DFT results

* reaction OH* → H* + O* on Co/Si-terminated CoSi(100) precovered with 15.4 Si per nm², surface cell area 1.17 nm²: harmonic transition-state theory on rev-vdW-DF2 (remark: this method missed its lab check on clean surfaces' barriers; the surface itself rearranges; the barrier may be too high, as the path starts above the reactants' lowest state) 200 °C forward rate constant, log10(k/s⁻¹) 1.0, 300 °C forward rate constant, log10(k/s⁻¹) 3.0, 400 °C forward rate constant, log10(k/s⁻¹) 4.3
* amorphous InGaZnO₄ cooled from the melt at 3 K/ps, O atom (bonded to 1 Ga and 2 Zn; 1.74 Å from the defect) at interstitial H (charge +1; as a hydroxyl; nearest metals In at 2.5 Å, In at 2.7 Å, In at 2.7 Å, Zn at 2.7 Å and Ga at 2.7 Å): HSE06 on r²SCAN geometries (remark: such values missed their lab check; a learned potential made the glass) C_Q(¹⁷O) 3.69 MHz
* noncentrosymmetric orthorhombic Pca2₁ polymorph of HfO₂, (011) film, +3% biaxial strain, homogeneous switching with exchange of the polar and spacer layers: r2SCAN (remark: the same calculation in r2SCAN+rVV10 missed its lab check; real films switch at far lower fields) intrinsic coercive field from the maximum slope of the switching path, forward 5.9 MV/cm, intrinsic coercive field from the maximum slope of the switching path, backward 5.9 MV/cm
* O-deficient monoclinic Hf₀.₅Zr₀.₅O₂ (P21/c) with 3.12% of O sites vacant and uncompensated, polar-phase (001) in-plane lattice, ε_∥ = +2%, this phase in its lowest-energy epitaxial orientation, single quasirandom Hf₁₆Zr₁₆O₆₂ supercell: r2SCAN (remark: not checked against measurements) ⟨ε^S⟩, static relative permittivity 19.1, ε_zz(0) at fixed strain, z along the film normal, long and twofold axes perpendicular to z 21.8, mean optical dielectric constant 5.08, minimum principal static dielectric constant (clamped, constant strain) 16.0, intermediate principal static dielectric constant (strain-clamped) 19.3, largest principal static relative permittivity ε^S 21.8
* wurtzite GaN alloyed with Lu at 8.33% of the cation sites, (0001)-oriented film at +3% biaxial strain, single Ga₄₄Lu₄N₄₈ special quasirandom structure: r2SCAN (remark: the same calculation in r2SCAN+rVV10 missed its lab check) electronic dielectric constant in the basal plane 5.77, electronic contribution-only relative permittivity ε_∞,33, 3 ∥ c 5.75
* layer of surface-bound C atoms on (021)-oriented ZrSi₂ with silicon termination (unit cell with c < a < b), surface cell area 0.92 nm²: rev-vdW-DF2 (remark: not checked against measurements; the surface itself rearranges; lies above a mixture of thinner and denser layers in rev-vdW-DF2) adlayer formation energy per adsorbate at 6.6/nm², with gaseous CH₄ and H₂ as reference states 1.91 eV
* 180° DW on (213̄0) in wurtzite-type Ga₀.₈₁₅Sc₀.₁₈₅N, IDB*-type boundary kinked every 2½ cells, advancing by displacement of its kinks, a single 216-site random arrangement: r²SCAN+rVV10 average bond length of Ga in the domain interior 1.954 Å, average bond length of Sc in the domain interior 2.065 Å, d_mean(Ga) at the domain wall 1.951 Å, d_mean(Sc) at the domain wall 2.061 Å
* gaseous Rh(O2CH)⁺, doublet, cation of: (formato)rhodium: r²SCAN-D4//ωB97X-D3(BJ) electronic energy difference E(quartet) − E(doublet) 0.19 eV